{"formula": "Sb_2 cluster on a 1T-HfS2 monolayer", "case": "lowest form found, unreacted with the surface", "xc": "HSE06+D3(BJ)//r2SCAN+rVV10", "remark": "the same calculation in r2SCAN+rVV10 missed its lab check", "per-atom dissociation energy of the supported cluster into isolated adatoms [eV]": 0.99, "detachment energy of one atom to an isolated adatom [eV]": 1.97, "Eb/n relative to isolated gas-phase atoms (positive = bound) [eV]": 1.72}
{"formula": "amorphous phase of In-Ga-Zn-O with 5:1:3 cation stoichiometry", "case": "In atom (with a share of the trapped electrons; neighbours O at 2.10, 2.24, 2.25 and 2.33 Å; nearest metal Zn at 2.58 Å; 2.61 Å from the defect) at interstitial H (charge -1; as a hydroxyl; nearest metals In at 2.5 Å, In at 2.6 Å, In at 2.6 Å, Ga at 2.7 Å and Zn at 3.0 Å)", "xc": "r²SCAN", "remark": "a learned potential made the glass; it may ionize in a larger cell; metals trap two of the electrons, and in HSE06 such forms are almost never as stable as charge +1", "additional s electron count in the atom's sphere compared with its defect-free value": 0.16}